DFT results

Cs2I2S5O [No. 8] / GGA-PBEsol / directional harmonic mean hole mass ⟨1/mh*⟩⁻¹ 0.898 m_e / GH 7.82 GPa / VRH-averaged elastic modulus E 19.82 GPa / largest normal-mode wavenumber at the simulation cell's Brillouin-zone center 676.8 cm⁻¹ / excess enthalpy over a mechanical mixture of R3m CsIO3 and R3m CsIS3 33.52 meV atom⁻¹ / Poisson's ratio (Voigt–Reuss–Hill average) 0.267
CsHI2 [No. 140] / PBEsol+D3(BJ) / directional harmonic mean hole mass ⟨1/mh*⟩⁻¹ 0.724 m_e
Na2MgZnB2N4 [No. 21] / WC / directional harmonic mean hole mass ⟨1/mh*⟩⁻¹ 1.221 m_e / largest normal-mode wavenumber at the simulation cell's Brillouin-zone center 1706 cm⁻¹
LiVOsSn [No. 216] / MS-PBEl / directional harmonic mean hole mass ⟨1/mh*⟩⁻¹ 0.545 m_e